With DFT-PBEsol, we obtain for MoN in P63/mmc (+1.6% biaxial strain in the (0001) plane) a density of states within about 0.2 eV of the Fermi energy of 0.393 states/eV per atom, a ΔE vs. the undeformed cell of 11.12 meV/atom and an average in-plane stress (σxx + σyy)/2 (tensile > 0) of 11.01 GPa.
Calculations on rock-salt PbSe in Fm-3m with DFT-PBE yield a Hill-averaged Poisson ratio of 0.256, a polycrystalline P-wave velocity of 3.247 km/s, a transverse wave speed cT in a polycrystalline solid of 1.860 km/s and an elastic Debye temperature θD of 197.9 K. As measured, PbSe (Fm-3m) has a Poisson's ratio of 0.27 (polycrystal), a longitudinal speed of sound of 3200 m/s, or 3.2 km/s (300 K, ultrasonic pulse-echo), a transverse speed of sound of 1750 m/s (300 K, ultrasonic pulse-echo) and a Debye temperature of 138 K (cubic, single crystal).
With DFT-PBE, we obtain for chalcopyrite CGSe (+1.5% equibiaxial strain in (001)) a strain perpendicular to the (001) plane of -1.702 %.
With WC, we obtain for tetragonal LaLiSb2 in P4/nmm, #129 ((001) in-plane biaxial strain of -2.25%, no out-of-plane cell relaxation) a theoretical VBM–CBM gap of 0.0 eV.
Calculations on trigonal CNTiW in P-3m1, #164 (+1.5% equibiaxial strain in (0001)) with DFT-r2SCAN yield a DOS at the Fermi level of 0.634 states/eV per atom.
With DFT-PBEsol, we obtain for Bi4PO4I in C2/m (+0.75% biaxial strain in the (001) plane) (remark: doubtful: the gap is so narrow that the bands may be inverted) a harmonic average of the effective mass of holes over crystal directions of 0.392 mₑ.
Calculations on LaIr3Si2 in P6/mmm with PET-MAD-S 1.6 (machine-learned potential) yield a lowest zone-center optical phonon frequency (negative if imaginary) of 68.48 cm⁻¹.
With DFT-PBE, we obtain for tetragonal Al2LuO6Y in P4/mmm, #123 an a of 5.217 Å, a lattice parameter c of 3.688 Å, a theoretical density of 6.845 g/cm^3 and an average nearest-neighbor distance ⟨dNN⟩ of 1.996 Å.
Calculations on BeHg2ZnTe4 in Pmm2 with SevenNet-0 (machine-learned potential) yield a bulk modulus of 40 GPa.
Calculations on hexagonal AlSnTi2 in P63/mmc, #194 with DFT-PBEsol yield a heat of formation of -0.2 eV/atom.
Calculations on cubic CoGe (cobalt monogermanide) in Pm-3m, #221 with DFT-PBEsol yield a magnetization M of 0.4 μB per atom.
Calculations on rhombohedral Mn2P2S3Se3 in R3, #146 (+2% equibiaxial strain in (0001)) with rev-vdW-DF2 yield a magnetization M of 0.0 μB per atom.
Calculations on orthorhombic Ge4TiV in F222, #22 with DFT (LDA) yield a theoretical VBM–CBM gap of 0.0 eV.
With rVV10, we obtain for trigonal Mo3S4Se2 in P-3m1, #164 a heat of formation of -0.6 eV/atom.
Calculations on Mn3NiP2 in Pmc21 with DFT-PBE yield a mean atomic volume of 12 Å^3/atom.
With DFT-PBE, we obtain for a two-dimensional structure of SSeW (remark: doubtful) an IP of 5.8 eV.